{"formula": "ZrN", "sg": "Fm-3m", "case": "under a constant hydrostatic pressure of 4 GPa, in tension along [111], other stresses relaxed, stress and strain counted from the hydrostatic state", "xc": "r2SCAN", "remark": "not checked against measurements; approximate; only a few wavevectors were tested", "ideal strength (true stress, limited by phonon instability) [GPa]": 64.3, "relative elongation ΔL/L_0 at the first loss of stability [%]": 20.1}
{"formula": "cubic platinum dialuminide", "sg": "No. 225", "case": "fluorite-type structure, in uniaxial strain normal to (100), lateral lattice held", "xc": "r2SCAN", "remark": "not checked against measurements; approximate; only a few wavevectors were tested", "ideal strength (true stress, limited by phonon instability) [GPa]": 26.3, "relative elongation ΔL/L_0 at the first loss of stability [%]": 24.1}
{"formula": "cubic nickel monoaluminide", "sg": "No. 221", "case": "in tension along [210], other stresses relaxed", "xc": "r2SCAN", "remark": "not checked against measurements; approximate; only a few wavevectors were tested", "ideal strength (true stress, limited by phonon instability) [GPa]": 22.2, "relative elongation ΔL/L_0 at the first loss of stability [%]": 28.3}